Calculated properties

Q: What does r²SCAN shifted to the HSE06 gap give for Ga2GeS [I-42d]?
A: The computed absorption edge offset above Eg is 0.12 eV, the energy at which direct absorption first reaches 10 per micrometre is 2.38 eV, the coefficient of direct absorption for 589 nm light is 4.0 per μm and the ideal solar cell efficiency η (thickness L = 0.5 μm, direct absorption) is 27.1 %.

Q: What does r²SCAN shifted to the HSE06 gap give for ZnCu2O4 [I41/a]?
A: The computed absorption edge offset above Eg is 0.34 eV, the energy at which direct absorption first reaches 10 per micrometre is 2.09 eV, the coefficient of direct absorption for 589 nm light is 11 per μm and the ideal solar cell efficiency η (thickness L = 0.5 μm, direct absorption) is 17.4 %.

Task: estimate the r²SCAN+rVV10 shifted to the HSE06 gap result for HoTb2Tl3Se6 [C2/m] (remark: 4f levels left out).
Answer: computed absorption edge offset above Eg 1.13 eV, energy at which direct absorption first reaches 10 per micrometre 3.42 eV, coefficient of direct absorption for 589 nm light 0.00 per μm and ideal solar cell efficiency η (thickness L = 0.5 μm, direct absorption) 3.8 %

Task: estimate the r²SCAN+rVV10 shifted to the HSE06 gap result for C10H10ClN3O2S [P-1].
Answer: computed absorption edge offset above Eg 0.01 eV, energy at which direct absorption first reaches 10 per micrometre 2.80 eV, coefficient of direct absorption for 589 nm light 0.00 per μm and ideal solar cell efficiency η (thickness L = 0.5 μm, direct absorption) 8.6 %

Task: estimate the r²SCAN+U shifted to the HSE06 gap result for RuCoSr3O6 [C2/c].
Answer: computed absorption edge offset above Eg 0.10 eV, energy at which direct absorption first reaches 10 per micrometre 3.85 eV, coefficient of direct absorption for 589 nm light 0.00 per μm and ideal solar cell efficiency η (thickness L = 0.5 μm, direct absorption) 15.3 %

Task: estimate the r²SCAN shifted to the HSE06 gap result for Be3ScAs3 [R-3].
Answer: computed absorption edge offset above Eg 0.72 eV, energy at which direct absorption first reaches 10 per micrometre 1.81 eV, coefficient of direct absorption for 589 nm light 19 per μm and ideal solar cell efficiency η (thickness L = 0.5 μm, direct absorption) 8.3 %

Q: What does r²SCAN shifted to the HSE06 gap give for Ac2PH2Br [P-3m1]?
A: The computed absorption edge offset above Eg is 0.40 eV, the energy at which direct absorption first reaches 10 per micrometre is 2.90 eV, the coefficient of direct absorption for 589 nm light is 0.00 per μm and the ideal solar cell efficiency η (thickness L = 0.5 μm, direct absorption) is 9.5 %.

Q: What does r²SCAN shifted to the HSE06 gap give for 6H-perovskite Ru2NdBa3O9 [P63/mmc] (remark: 4f levels left out)?
A: The computed absorption edge offset above Eg is 0.27 eV, the energy at which direct absorption first reaches 10 per micrometre is 1.96 eV, the coefficient of direct absorption for 589 nm light is 9.9 per μm and the ideal solar cell efficiency η (thickness L = 0.5 μm, direct absorption) is 21.8 %.